First-principles data

At the PW6B95-D3(BJ)//ωB97X-D3(BJ) level, the exchange reaction SiH2Br2(g) + BH3(g) → SiH3Br(g) + BH2Br(g) (remark: not checked against measurements) shows a 298 K activation enthalpy for the singlet channel measured from the separated-reactant asymptote of 24.4 kJ mol⁻¹.